Computed values

H8PNF2 (F-43m) | SevenNet-0+D3(BJ) (machine-learned potential) | ΔHf -0.70 eV atom⁻¹
ordered In0.75Ga0.25As0.25Sb0.75 (R3m, #160) | PET-OMat-S (machine-learned potential) | stiffness matrix element C44 17.42 GPa | Poisson's ratio (Voigt–Reuss–Hill average) 0.285 | theoretical Vickers hardness (Hv, empirical model) 2.978 GPa | longitudinal sound speed in the polycrystalline material 3.504 km s⁻¹ | transverse acoustic velocity vT in polycrystalline form 1.921 km s⁻¹ | Debye temperature ΘD from the average sound velocity 198.4 K
Cu2Si (P-62m) | GGA-PBEsol | bulk modulus K 157 GPa
IrNi2GaB (P4/mmm) | PET-OMat-S (machine-learned potential) | frequency of the lowest Γ-point optical mode (negative values denote imaginary frequencies) 33.99 1/cm